monoclinic BaBiBO4 [C2/m] by HSE06 -> E_f -2.24 eV/atom
orthorhombic ordered Ba0.5Sr0.5O [Cmmm] by WC (remark: doubtful: it includes the strain energy of another functional's geometry) -> E_f -2.56 eV/atom
Ag4ZnIn2 [C2/m] by r²SCAN+SOC (remark: doubtful: it includes the strain energy of another functional's geometry) -> E_f 0.01 eV/atom
monoclinic YNiAu [P21/c] by rMS-RPBEl (remark: doubtful: it includes the strain energy of another functional's geometry) -> E_f -0.64 eV/atom